{"compound": "trigonal KMgC3Sb", "space_group": "P-3m1", "method": "r²SCAN+rVV10", "calculated density [g/cc]": 3.18, "energy above the convex hull of competing phases [meV atom⁻¹]": 119, "cohesive energy Ec [eV/atom]": 5.03, "DOS at EF [per eV per atom]": 0.27}
{"compound": "orthorhombic LiBaBr3", "space_group": "Ama2", "method": "DFT-r2SCAN", "algebraically smallest principal piezoelectric strain constant under a polar-axis field [pC/N]": -9.2, "largest squared coupling factor of the thickness-shear mode [%]": 8.8, "maximum effective transverse piezoelectric coefficient e31,f [C m⁻²]": 0.31, "highest thin-film figure of merit for energy harvesting (e31,f²/ε) [GPa]": 1.1}
{"compound": "orthorhombic RbTh2Se6", "space_group": "Immm", "method": "r²SCAN+rVV10", "heat of formation [eV/atom]": -1.70}
{"compound": "Na2UO4", "space_group": "Cmmm", "method": "DFT-HSE06", "calculated minimum vertical gap between the valence and conduction bands [eV]": 4.02}
{"compound": "orthorhombic Nb2B3Cl", "space_group": "Cmcm", "method": "r²SCAN+rVV10", "largest plasma energy ħω_p along any direction [eV]": 5.21, "plasma frequency anisotropy (ωp,max − ωp,min) [eV]": 4.77}
{"compound": "orthorhombic Al2W2TeO12", "space_group": "Cmm2", "method": "DFT-r2SCAN", "heat of formation [eV/atom]": -2.19}
{"compound": "rhombohedral SnF3", "space_group": "R-3", "method": "r²SCAN+rVV10 with independent particles and HSE06's gap, at 589 nm", "optical birefringence at λ = 589 nm (provided ħω is below the direct bandgap)": 0.026, "real part of the refractive index at 589 nm (provided the direct gap exceeds the photon energy)": 1.69}
{"compound": "monoclinic Li2GeSiO5", "space_group": "Cm", "system": "gap: G0W0", "method": "the Bethe-Salpeter equation (on r²SCAN's bands)", "BSE binding energy of the lowest singlet exciton [eV]": 1.507, "energy separation from S1 to the first bright excitonic state [meV]": 0.000, "energy of the first non-dark singlet exciton relative to the lowest singlet [meV]": 0.000, "total oscillator strength f_tot of the first bright exciton [per nm³]": 0.49, "oscillator strength of the first bright exciton along its strongest polarization direction [per nm³]": 1.5, "exciton singlet–triplet splitting [meV]": 425.1}